one Cu atom on a free-standing pristine NbS2 monolayer with the trigonal prismatic 1H structure
functional: RPBE on rev-vdW-DF2 geometries
remark: the same calculation in r2SCAN+rVV10 missed its lab check
binding energy (at its deepest site, against the free atom, positive if bound): 2.67 eV
energy relative to the free atom (at the transition state for passing through): 0.36 eV

pristine GaAs(110), Cl atom (in Cl3Hf; bonded to Hf; one of 3 alike) of the adsorbed product of the step HfCl4 → HfCl3* + Cl*, θ = 0.74 nm⁻²
functional: HSE06 ΔSCF on r²SCAN+rVV10 geometries
remark: not checked against measurements; the product may have lower forms
core-level Cl 2p3/2 binding-energy shift (relative to Cl bonded to Hf in gaseous HfCl4): -1.36 eV

reaction Al(C2H5)(Cp)* → Al(C2H5)* + (Cp)* on Al-terminated Al3Ti(110)
functional: harmonic transition-state theory on optB88-vdW//rev-vdW-DF2
remark: the same calculation in rev-vdW-DF2 missed its lab check on barriers; the saddle has no imaginary mode on a rigid slab
log10 of the forward rate constant in s⁻¹ (200 °C): 10.6
log10 of the forward rate constant in s⁻¹ (300 °C): 10.9
log10 of the forward rate constant in s⁻¹ (400 °C): 11.1
log10 of the backward rate constant in s⁻¹ (300 °C, per site at unit coverages): 9.2

N-decorated Σ5 (210)[001] symmetric tilt GB in face-centred cubic Rh, number of solute atoms per unit GB area = 1.24 nm⁻²
functional: r²SCAN
remark: this method missed its lab check
segregation energy from its most stable site in bulk Rh (negative if bound) (most stable site): -1.19 eV

beta-Ga2O3 in C2/m, C on O's site next to N on O's site, charge +3, on the O site with 3 Ga at 1.84 to 1.94 Å
functional: r²SCAN
Bader charge of O (mean over 2 atoms 4.2 Å from the defect's centre): -1.29 e
Bader charge of Ga (one atom 4.6 Å from the defect's centre): 1.96 e

H-covered Si(001)-2×1, with its top layer of Ge, reaction H* + H* → H2(g) (recombinative desorption; both atoms leave one Ge atom) with both atoms from the first of two neighbouring top atoms that aren't dimerised (GeH-H and GeH-H), in-plane supercell area 2.36 nm²
functional: HSE06-D3(BJ)//r²SCAN+rVV10
remark: not checked against measurements
reaction energy (to the separated products): 0.97 eV
reaction energy (to the adsorbed products, before desorption): 1.11 eV

cubic BAs in F-43m, Zr on B's site, charge +1, Zr relaxed off the site, no free-carrier scattering
functional: HSE06 (partly with r²SCAN force constants) + T-matrix and Boltzmann transport
remark: the same calculation in r2SCAN missed its lab check on dopants that give free carriers; from a small supercell, whose images affect the defect strongly
lattice thermal conductivity at 300 K (1e17 defects/cm³): 1560 W/(m K)
lattice thermal conductivity at 300 K (1e18 defects/cm³): 1150 W/(m K)
lattice thermal conductivity at 300 K (1e19 defects/cm³): 393 W/(m K)
lattice thermal conductivity at 300 K (1e20 defects/cm³): 104 W/(m K)

low-density amorphous InGaZnO4 (5.24 g/cm³), O atom (neighbours Ga at 1.82 Å (which has 4 O), Ga at 1.87 Å (3 O), In at 2.24 Å (6 O); 3.09 Å from the defect) at an O vacancy (charge +1; the missing O was bonded to 2 Ga and 1 Zn; nearest metals Zn at 1.8 Å, Ga at 1.8 Å, Ga at 2.8 Å, Ga at 3.7 Å and In at 3.9 Å)
functional: r²SCAN
remark: not checked against measurements; a learned potential made the glass; this form is never the stable one in HSE06
isotropic ¹⁷O hyperfine coupling: -48.7 MHz
principal ¹⁷O hyperfine value (smallest in size): -37.1 MHz
principal ¹⁷O hyperfine value (middle in size): -37.8 MHz
principal ¹⁷O hyperfine value (largest in size): -71.2 MHz

Si–H bond scission by HF(aq) in the Si(GeH3)(SiH3)2–H cluster model of SiGe, with 3 extra explicit water molecules and 1 M etchant, via an associative route
functional: PBE0-D3(BJ)/SMD//B3LYP-D4
remark: this method missed its lab check; in ωB97M-V/SMD it lies below a neighboring minimum, so is no barrier from that side
Gibbs energy of the first transition state relative to the separated reactants (Si-F forms and 2 H transfers, 25 °C): 77.5 kJ/mol

dimolybdenum nitride in I41/amd, Cu_{Mo} defect
functional: RPBE on r²SCAN geometries
remark: not checked against measurements; the host's order may not be its lowest; the perfect host can distort, which makes this less sure; the ideal crystal is unstable in this method; may not be converged with the cell's size
solution energy (against bulk Cu and bulk Mo): 0.46 eV

Σ3 (22-1)‖(001)[1-10] asymmetric tilt grain boundary in CsCl-type NiAl
functional: r²SCAN + Landauer transport
remark: this method missed its lab check on pure metals' clean boundaries
specific resistance: 0.736 fΩ m²
mean electron reflection probability (incident from the (22-1) grain): 45.0 %
mean electron reflection probability (incident from the (001) grain): 40.8 %
Landauer conductance per area: 0.5830 ×10¹⁵ S/m²

conversion of Ta(NH)Br3* to Ta(HBr)NBr2* on N-terminated ε-TaN(10-11)
functional: harmonic transition-state theory on RPBE//rev-vdW-DF2
remark: only an estimate, as no saddle converged
log10 of the forward rate constant in s⁻¹ (200 °C): -5.8
log10 of the forward rate constant in s⁻¹ (300 °C): -2.5
log10 of the forward rate constant in s⁻¹ (400 °C): -0.2
log10 of the backward rate constant in s⁻¹ (300 °C): 7.5

gas-phase protolysis Ru(C2H5)Cp(CO)2 + HCl → RuCpCl(CO)2 + C2H6
functional: r²SCAN-D4//ωB97X-D3(BJ)
remark: the same calculation in ωB97M-V missed its lab check on activation energies; one step's saddle wasn't found in DFT
transition-state enthalpy at 298 K (relative to the separated reactants, singlet path, step 1 of 2): 73.0 kJ/mol

4H-silicon carbide in P63mc, P_{Si}-V_{Si} pair, 4H polytype, charge -2, spin 1/2, on the hexagonal site of Si and the quasi-cubic site of Si, about C1 symmetry, nucleus: C with 3 Si at 1.78 to 1.79 Å, 3.38 Å from the atom with the most spin
functional: r²SCAN on HSE06 geometries
remark: in a test radical the isotropic part was over 25% off the all-electron value
isotropic ¹³C hyperfine coupling a: 34.6 MHz
axial ¹³C hyperfine coupling b (A∥ = a + 2b): 13.5 MHz

atomic Br adsorbed on Ru(0001), with a quarter layer of O in hcp hollows (2×2), coverage 0.99 per nm²
functional: rev-vdW-DF2
remark: not checked against measurements
adsorption energy (negative if bound): -3.17 eV
adsorption energy (against half a free Br2 molecule): -1.93 eV

HfO2 in Pca21, F on O's site next to interstitial H, charge 0, at a 3-fold site of O, C1 symmetry
functional: HSE06 at r²SCAN's lattice
bond length H-Hf (the shortest at the defect): 1.960 Å
bond length F-H (at the defect): 2.041 Å

diamond cubic Si in Fd-3m, Y on Si's site, charge 0, spin 1/2, about C1 symmetry, nucleus: Y with 6 Si at 2.70 to 3.31 Å, part of the defect, 2.8 Å from the atom with the most spin
functional: HSE
remark: sensitive to the k-mesh; the isotropic part lacks core polarization
principal ⁸⁹Y hyperfine value (smallest in size): 5.25 MHz
principal ⁸⁹Y hyperfine value (middle in size): 6.49 MHz
principal ⁸⁹Y hyperfine value (largest in size): -13.3 MHz

bare Ru(0001) versus methylated amorphous SiO2 (a model of SiOCH), with 2.8 Si-CH3 and 1.4 OH per nm², initial uptake of RuO4 after the inhibitor acetic acid (100 Pa; a full layer wherever it stays), precursor at 10 Pa
functional: transition-state theory on r²SCAN+rVV10 (no better than guessing on published processes)
remark: this method missed its lab check on sticking probabilities; first steps on ideal surfaces, not a film's selectivity; one patch of a glass that a learned potential made; the limits are for a further step that takes 1 s or no time; the slab may have a lower form; this approach missed its lab check on selectivity; uptake on Ru(0001) is rough; uptake on SiOCH may be too low
lower limit of log10 of the uptake rate on Ru(0001) over that on SiOCH (150 °C): 5.3
lower limit of log10 of the uptake rate on Ru(0001) over that on SiOCH (250 °C): 4.0
lower limit of log10 of the uptake rate on Ru(0001) over that on SiOCH (350 °C): 2.5
upper limit of log10 of the uptake rate on Ru(0001) over that on SiOCH (150 °C): 12.5
upper limit of log10 of the uptake rate on Ru(0001) over that on SiOCH (250 °C): 9.1
upper limit of log10 of the uptake rate on Ru(0001) over that on SiOCH (350 °C): 8.6

GaAs (space group F-43m) doped with Cd to 1.4×10²¹ cm⁻³ (6.25% substitution of Ga), periodic dopants in charge state q = 0, undoped lattice parameters from r2SCAN, w/o SOC
functional: TASK on r²SCAN geometries
remark: not checked against measurements
Fermi level below the valence band edge (undoped host with as many holes in rigid bands): 0.364 eV
density of states at the Fermi level (undoped host with as many holes in rigid bands): 6.1e+21 per eV per cm³

the gas-phase ion-pair formation e⁻ + BH2(NH2) → BH(NH2)⁺ + H⁻ + e⁻
functional: r²SCAN-D4//ωB97X-D3(BJ)
remark: not checked against measurements
thermochemical threshold energy at 0 K: 10.72 eV

CsCl-type InPd, (110) single crystal, in-plane transport perpendicular to [001], fully diffuse surface scattering (p = 0)
functional: r²SCAN + a Boltzmann size-effect model
remark: not checked against measurements; its bulk resistivity comes from a calculation that missed its lab check
thin-film resistivity at 295 K (5 nm thick): 17.4 μΩ cm
thin-film resistivity at 295 K (10 nm thick): 13.8 μΩ cm
thin-film resistivity at 295 K (20 nm thick): 11.9 μΩ cm

α-germanium, Se_{Ge} defect, neutral charge state, defect density 1×10²⁰ cm⁻³
functional: PBEsol (partly with r²SCAN force constants) + T-matrix and Boltzmann transport
remark: the same calculation in r2SCAN missed its lab check; rough, as its electronic state depends on the k-points; the host's gap nearly or wholly closes in this functional; the force constants are rough
lattice thermal conductivity at 300 K (free paths limited by boundaries to 20 nm): 5.98 W/(m K)
lattice thermal conductivity at 300 K (free paths limited by boundaries to 100 nm): 11.1 W/(m K)
lattice thermal conductivity at 300 K (free paths limited by boundaries to 1000 nm): 18.3 W/(m K)

bond scission of adsorbed Al(CH3)2F that gives Al(CH3)F* and CH3* on the Al-terminated (110) surface of Al3Ta
functional: harmonic transition-state theory on r²SCAN+rVV10//rev-vdW-DF2
remark: the same calculation in rev-vdW-DF2 missed its lab check on barriers; the saddle has no imaginary mode on a rigid slab
log10 of the forward rate constant in s⁻¹ (200 °C): 8.0
log10 of the forward rate constant in s⁻¹ (300 °C): 8.9
log10 of the forward rate constant in s⁻¹ (400 °C): 9.6
log10 of the backward rate constant in s⁻¹ (300 °C, per site at unit coverages): 10.7
log10 of the reaction probability per collision from the gas (300 °C): 0.0

one Ta atom on free-standing pristine monolayer 1H-TaS2
functional: RPBE on rev-vdW-DF2 geometries
remark: not checked against measurements
barrier to pass through the sheet from where it lands: 2.70 eV